DFT results

Y4RuIr2 (R-3m), neutral Ir interstitial, 28-atom cell, from the pure elements
functional: vdW-DF
remark: doubtful: it includes the strain energy of another functional's geometry
formation enthalpy: -1.1 eV

Ag2SnGeTe4 (Fmm2, no. 42), neutral Ag-on-Ge antisite defect, 32-atom cell, chemical potentials of the pure elements
functional: r2SCAN
formation enthalpy: 0.3 eV